First-principles data

## C dangling bond (backed by three C, a C on a Si site of the top layer) with added O near the interface of SiO2 on the polar faces of 4H-SiC (model 4), at a depth of 1.1 Å in 4H-SiC, measured from interface 1 between its Si face (0001) and SiO2
HSE06 results
remark: one site in one model; the site was built around H, so may be tight; a lower structure may be missing; the defect moves or rebonds away from this site; not checked against measurements
ΔE_pass (molecular O2 reference, E_F at 4H-SiC midgap, negative if exothermic): -1.60 eV
passivation reaction energy (negative if exothermic) from H2O, releasing H2 (Fermi level at mid-gap of 4H-SiC): 1.02 eV